DFT results

HSE gives C10H12N2O4S [P-1] a calculated band-gap energy of 3.54 eV. r²SCAN predicts that NaInP2O7 [P21/c] has an energy above the convex hull of 0.0 meV/atom, a cohesive energy Ec of 5.10 eV/atom and a volumetric mass density of 3.70 g/cc. r²SCAN gives Zr2In5 [P4/mbm] an elastic modulus c11 of 139 GPa, an elastic modulus c12 of 38.8 GPa, an elastic modulus c13 of 47.3 GPa, an elastic modulus c33 of 162 GPa, an elastic modulus c44 of 53.1 GPa and an elastic modulus c66 of 39.5 GPa. r²SCAN gives FeU2Se5 [C2/c] a formation enthalpy of -1.26 eV/atom. r²SCAN gives In5Te [Cmmm] a volume-normalised absorption cross-section of a small spherical particle in water over 400–700 nm of 10 μm²/μm³ and a volume-normalised absorption cross-section of a small spherical particle in water over 700–1350 nm of 2.4 μm²/μm³. r²SCAN predicts that BaPd3P2 [C2/m] has a hyperbolic spectral bandwidth Δ(ħω) of 0.00 eV and an absorptive part ε2 of the interband dielectric function averaged from 800 to 2500 nm of 35. r²SCAN predicts that BaLaPuO6 [P-31c] has a net magnetic moment μ of 0.11 μB/atom. r²SCAN + spin-orbit coupling predicts that HfSnSi2O7 [C2] has a r2SCAN band gap with spin-orbit coupling of 3.39 eV. r²SCAN predicts that Ce2O(CN2)2 [C2/c] has a net magnetic moment μ of 0.22 μB/atom. r²SCAN+rVV10 gives NaRuH2Cl8 [C2/m] a largest magnetic moment from the spin density integrated over an atomic sphere of 1.77 Bohr magnetons. r²SCAN predicts that PdCuZnGa [F-43m] has a palladium 4d occupation number per atom of 9.4, a normalized first moment of the occupied Pd 4d projected density of states about EF of -3.76 eV, a copper 3d occupation number per atom of 9.8, a normalized first moment of the occupied Cu 3d projected density of states about EF of -3.47 eV, a zinc 3d occupation number per atom of 10 and a normalized first moment of the occupied Zn 3d projected density of states about EF of -7.83 eV. r²SCAN+rVV10 gives LiAuI6 [P-1] a Bader volume averaged over Li sites of 4.2 Å3, a Bader volume averaged over Au sites of 22.8 Å3 and a Bader volume averaged over I sites of 44.5 Å3.